Simulation summary

monoclinic CaOBr [No. 12] by PBEsol (remark: doubtful: two programs disagree under PBEsol) → electron effective mass m* 1.92 m_e
tetragonal Pd2AgSn [No. 123], with the lattice vectors of Au2AgSn by LDA → density of electronic states g(E) within roughly 0.2 eV on either side of the Fermi level 0.413 states/eV per atom
Hf3ZnCd2Ga6 [C2/m] by PET-OMat-S (machine-learned potential) → formation energy -0.29 eV/atom
cubic RuAgZnSn [No. 216] by r²SCAN → density of electronic states g(E) within roughly 0.2 eV on either side of the Fermi level 0.532 states/eV per atom, mean carrier speed at the Fermi energy 6.155 10⁵ m/s
orthorhombic I4Br3F [No. 44] by r2SCAN+D3(BJ) → m_h* (harmonic average over directions) 2.430 m_e, maximum phonon frequency at Γ (simulation cell) 291.1 cm^-1, mixing energy relative to IBr and IF in the Cmcm structure -1.581 meV per atom
hexagonal NaCuS [No. 194] by r²SCAN → volume 17.6 Å^3/atom
cubic In4BiSb3 [No. 215], under uniaxial strain of +2.4% in the [001] direction, other dimensions fixed by PBEsol → strain energy per atom 3.359 meV per atom, uniaxial stress (+ tensile, − compressive) 1.286 GPa
RbNiSe2 [I-4m2] by PET-OMat-S (machine-learned potential) → volume 25.8 Å^3/atom